Fe7Pt3Ni2 (P2/m), neutral Fe vacancy (site 2 of 5), 24-atom cell by hybrid DFT (HSE06) (remark: doubtful: the cells may be in different spin or electronic states, so their differences needn't come from the stated change) => D(E) averaged from about 0.4 eV below to about 0.4 eV above EF 0.331 states/eV per atom, DOS spin polarization near EF -48.57 %, net spin magnetization integrated over the cell 46.51 μB, highest spin magnetic moment among all atomic sites 3.459 μB
Cr7Ge (R-3m), close pair by DFT-LDA => D(E) averaged from about 0.4 eV below to about 0.4 eV above EF 0.778 states/eV per atom, net spin magnetization integrated over the cell 0.000 μB, highest spin magnetic moment among all atomic sites 0.000 μB
Ca2LaCu4Si4 (Immm) by DFT (PBEsol) => D(E) averaged from about 0.4 eV below to about 0.4 eV above EF 0.456 states/eV per atom
VMoGe4 (Cmmm) by DFT-LDA => D(E) averaged from about 0.4 eV below to about 0.4 eV above EF 0.402 states/eV per atom
CaYAuAg (F-43m), Ag_Au× defect, 32-atom cell by DFT (r2SCAN) => D(E) averaged from about 0.4 eV below to about 0.4 eV above EF 0.639 states/eV per atom
Ni3Cu2Al (P-3) by HSEsol => D(E) averaged from about 0.4 eV below to about 0.4 eV above EF 0.439 states/eV per atom
NbRh7 (Fm-3m), C_i× defect, 32-atom cell by DFT (r2SCAN) => D(E) averaged from about 0.4 eV below to about 0.4 eV above EF 1.000 states/eV per atom
MgLa2Si2 (P4/mbm), V_Mg× defect, 30-atom cell by LAK => D(E) averaged from about 0.4 eV below to about 0.4 eV above EF 0.405 states/eV per atom